Crystal, Space group, Case, Method, Calculated absorption onset relative to the band gap with spin–orbit coupling [eV], Polarization anisotropy of the absorption onset with spin-orbit coupling [eV], α_SOC(589 nm) [per μm], Solar cell efficiency limit η_max at 500 nm absorber thickness including spin-orbit interaction [%], Refractive index n at 589 nm (with SOC), Double refraction at a wavelength of 589 nm with spin-orbit effects included
monoclinic BiNaO2, C2/c, "gap: HSE06, wavelength: 589, thickness: 500", "an independent-particle absorption spectrum with spin-orbit coupling (PBE, with HSE06's shift)", 0.25, 0.43, 0.17, 15.1, 2.53, 0.259
orthorhombic Au4Se3Tl2, Pmmn, "gap: HSE06, wavelength: 589, thickness: 500", "an independent-particle absorption spectrum with spin-orbit coupling (PBE, with HSE06's shift)", 0.11, 0.26, 14.91, 30.1, 4.74, 0.883